Calculations on an added Ir atom in a-GeSe2 (net charge +2, mean of per-cell minimum-energy sites) with r2SCAN (remark: this method missed its lab check; a learned potential made the glass; the guest binds to a flaw of the glass in some cells) yield a NN distance around Ir of 2.40 angstrom. With r2SCAN, we obtain for an added Ir atom in a-La2O3 (net charge +2, mean of per-cell minimum-energy sites) (remark: this method missed its lab check; a learned potential made the glass) a NN distance around Ir of 1.96 angstrom. With r2SCAN, we obtain for an added Ir atom in a-La2Hf2O7 (net charge +3, mean of per-cell minimum-energy sites) (remark: this method missed its lab check; a learned potential made the glass) a NN distance around Ir of 1.89 angstrom. Calculations on an extra Ir atom in amorphous TiO2 (charge +2, mean over cells' lowest sites) with r2SCAN (remark: this method missed its lab check; a learned potential made the glass) yield a NN distance around Ir of 1.98 angstrom. With r2SCAN, we obtain for an added Ir atom in a-Y2O3 (net charge 0, mean of per-cell minimum-energy sites) (remark: this method missed its lab check; a learned potential made the glass) a NN distance around Ir of 1.94 angstrom. With r2SCAN, we obtain for an added Ir atom in a-ZrO2 (net charge -1, mean of per-cell minimum-energy sites) (remark: this method missed its lab check; a learned potential made the glass) a NN distance around Ir of 2.02 angstrom. Calculations on an extra Ir atom in porous organosilicate glass (SiCOH) with two methyl groups to three Si (net charge -1, mean of per-cell minimum-energy sites) with r2SCAN (remark: this method missed its lab check; the glass is a bond-switching model) yield a NN distance around Ir of 1.64 angstrom.